Formula & Symmetry & System & Method & Result \\
\hline
HgGa4P4Te & R3m & - & PBEsol & density of states within about 0.2 eV of the Fermi level 0.081 states/eV per atom \\
Sc2Y2GaP5 & R-3m & - & HSE06 & density of states within about 0.2 eV of the Fermi level 0.090 states/eV per atom \\
Ni$_{3}$Pt$_{4}$Pd & I4/mmm & (110)-plane biaxial strain: +1.5% & HSE06 & density of states within about 0.2 eV of the Fermi level 0.418 states/eV per atom; spin polarisation near the Fermi level -35.01 %; largest spin moment on one atom 1.408 μB \\
Al$_{2}$PtCa & Cmcm & same cell size and shape as BaPtAl$_{2}$ & PBEsol & density of states within about 0.2 eV of the Fermi level 0.522 states/eV per atom \\